First-principles data

At the BEEF-vdW level, Cu4In3Sn3 (P3m1, trigonal) (remark: doubtful: it includes the strain energy of another functional's geometry) shows a formation energy of 0.1 eV/atom.

At the r²SCAN+D3(BJ) level, C6H4F4I2N2 (P-1, triclinic) shows a formation energy of -0.5 eV/atom.

According to DFT (LDA), MoNi3Cu4 (P-4m2) has a formation energy of 0.1 eV/atom.

At the SevenNet-0 (machine-learned potential) level, C8H9NSe (P-1, triclinic) (remark: doubtful: it includes the strain energy of another functional's geometry) shows a formation energy of -0.1 eV/atom.

At the vdW-DF3-opt1 level, BiIn2YTe6 (Cm, monoclinic) (remark: doubtful: it includes the strain energy of another functional's geometry) shows a formation energy of -0.5 eV/atom.

At the MACE-MPA-0 (machine-learned potential) level, MgHf4Co5 (P4/mmm, tetragonal) shows a formation energy of -0.3 eV/atom.

At the DFT (LDA) level, YAu4Ga (Cmmm) (remark: doubtful: it includes the strain energy of another functional's geometry) shows a formation energy of -0.5 eV/atom.

According to DFT-r2SCAN, CuAlOTe (P4/nmm, tetragonal) has a formation energy of -1.1 eV/atom.

According to SevenNet-0 (machine-learned potential), ZrGa12 (Fm-3m, cubic) has a formation energy of 0.2 eV/atom.

According to BEEF-vdW, ordered Fe3Sn0.5Si0.5 (R-3m, rhombohedral) (remark: doubtful: it includes the strain energy of another functional's geometry) has a formation energy of -0.1 eV/atom.

At the DFT-HSE06 level, PtIrNiSi3 (Pm, monoclinic) (remark: doubtful: it includes the strain energy of another functional's geometry) shows a formation energy of -0.7 eV/atom.

At the DFT-r2SCAN level, Sc2In3YP6 (P3m1, trigonal) (remark: doubtful) shows a formation energy of -0.8 eV/atom.

According to DFT-r2SCAN, Na3ClBr2 (P-3m1) has a formation energy of -2.0 eV/atom.

At the DFT (LDA) level, WRhNi2 (I4/mmm) (remark: doubtful: it includes the strain energy of another functional's geometry) shows a formation energy of -0.1 eV/atom.

According to DFT-PBEsol, ordered W0.5Mo0.5Pt (P4/mmm, tetragonal) has a formation energy of -0.3 eV/atom.

According to DFT-HSE06, Pb5CdSe3S3 (P4/mmm) has a formation energy of -0.6 eV/atom.